Calculated properties

HISS predicts that a single indium vacancy near the interface of fully strained In0.5Ga0.5As on (001)-oriented InP (depth 2.2 Å in In0.5Ga0.5As from interface 1, 4 As nearest neighbours) (remark: one site in one model; the defect moves or rebonds away from this site; the same calculation in HSE06 missed its lab check) has a (+3/+1) charge transition level above the VBM of In0.5Ga0.5As of 0.07 eV.
HSE06 predicts that an As vacancy with added Cl near the interface of Al2O3 on cation-terminated In0.5Ga0.5As(001) (depth 2.0 Å in In0.5Ga0.5As from interface 1, upper cation-terminated In0.5Ga0.5As(001)/Al2O3 interface) (remark: one site in one model; one charge is only metastable; this method missed its lab check) has a (+2/+1) charge transition level above the VBM of In0.5Ga0.5As of 0.88 eV and a (+2/0) charge transition level above the VBM of In0.5Ga0.5As of 0.61 eV.